Within HSE06 ΔSCF on r2SCAN+rVV10 geometries, a Cl atom (bonded to Nb; Cl-Nb 2.32 Å; one of 2 alike) of intact adsorbed NbCl5 on surface-hydroxylated m-HfO2(-111) (2.3 OH_t and 2.3 OH_br per nm²) (adsorbate coverage of 0.76 per nm²) (remark: not checked against measurements; a bond of the surface opens) is found to have a Cl 2p3/2 binding energy shift with respect to the mean Cl bonded to Nb in the free NbCl5 molecule (5 atoms) of -1.81 eV.